Computed values

When Ti3Ni (P6_3/mmc) is calculated with MACE-MPA-0 (machine-learned potential), the volume per atom is 15.0 Å3/atom.
We ran HSE on a tellurium dopant on an antimony site (TeSb) (site 1 of 2) in In3GaSb4 (C2) (1 out of 12) (remark: doubtful: it includes the strain energy of another functional's geometry) and found that its substitutional energy is -0.33 eV.